Computed values

When the complex formed by N-site C and a N-site vacancy (C_N–V_N) in h-BN [No. 194] (measured cell parameters, net charge +1, electron spin 1/2, defect symmetry close to Cs) is calculated with DD-PBE0 on HSE06 geometries, the N↑ − N↓ summed over all B atoms is 0.14 electrons, the N↑ − N↓ summed over all C atoms is 0.60 electrons and the N↑ − N↓ summed over all N atoms is 0.26 electrons.